Calculations on PtCu3Al8 (#221) with r2SCAN, for the best-conducting or the mean polarisation yield a lowest plasmon energy ħω_p (highest-conductivity or averaged polarization) of 16.88 eV.
With r2SCAN, for the best-conducting or the mean polarisation, we obtain for CaBiI (P21/m) (wavelength: 633, thickness: 10) (remark: above a zero of ε1 at 0.15 eV that is too damped to count) a lowest plasmon energy ħω_p (highest-conductivity or averaged polarization) of 15.06 eV.